Computed values

compound, symmetry, theory, one-dimensional rms displacement of K atoms at 298 K [angstrom], one-dimensional rms displacement of Cu atoms at 298 K [angstrom], one-dimensional rms displacement of Si atoms at 298 K [angstrom], one-dimensional rms displacement of O atoms at 298 K [angstrom]
K6CuSi2O8, "P-1, #2", r2SCAN meta-GGA, 0.134, 0.095, 0.091, 0.117